First-principles data

compound & space group & system & theory & remark & change of net moment [μB] \\
\hline
stannite Cu₂CdSiTe₄ & I4̄2m & neutral vacancy on the Si sublattice, Si-rich & r2SCAN+rVV10 & ends as Cu on Si's site, 4.2 Å from a vacancy of Cu & 0.0 \\
LaNi₂Si & R3̄m & neutral vacancy on the Si sublattice, Si-rich & r2SCAN meta-GGA & ends as Ni on Si's site, 4.6 Å from a vacancy of Ni & 0.0 \\
CuInGeS4 & I-4 & neutral In vacancy, In-rich & r2SCAN meta-GGA & ends as Cu on In's site beside a vacancy of Cu & 2.9 \\
2H-SiC & P6₃mc & neutral vacancy on the C sublattice, C-rich & r2SCAN meta-GGA & - & 0.0 \\
Cu₂BeSiS₄ & I4̄2m & neutral vacancy on the Be sublattice, Be-rich & r2SCAN meta-GGA & ends as Cu on Be's site beside a vacancy of Cu & 0.0 \\
MoSi2-type Zr₂Pd & - & neutral vacancy on the Zr sublattice, Zr-rich & r2SCAN meta-GGA & ends as Pd on Zr's site, 3.7 Å from a vacancy of Pd & 0.0 \\
Cu2ZnSnS4 & I-4 & neutral Sn vacancy, Sn-rich & r2SCAN meta-GGA & ends as Cu on Sn's site beside a vacancy of Cu & 0.0 \\
MgInAlSe₄ & I4̄ & neutral vacancy on the In sublattice, In-rich & r2SCAN+rVV10 & ends as Al on In's site beside a vacancy of Al & 1 \\
ordered In₀.₈₇₅Al₀.₁₂₅As & F4̄3m & neutral vacancy on the In sublattice, site 4a at 0 0 0, In-rich & r2SCAN+rVV10 & ends as As on In's site beside a vacancy of As & 0.9 \\
LaNi₅Sn & P6₃/mmc & neutral vacancy on the La sublattice, site 2c at 1/3 2/3 0.25, La-rich & r2SCAN meta-GGA & ends as Ni on La's site, 4.9 Å from a vacancy of Ni & 2.8 \\
Cu₂SnTe₃ & Imm2 & neutral vacancy on the Sn sublattice, Sn-rich & r2SCAN+rVV10 & ends as Cu on Sn's site, 4.4 Å from a vacancy of Cu & 0.0 \\
HfNiAl & P6̄2m & neutral vacancy on the Hf sublattice, Hf-rich & r2SCAN meta-GGA & ends as Ni on Hf's site beside a vacancy of Ni & 0.0 \\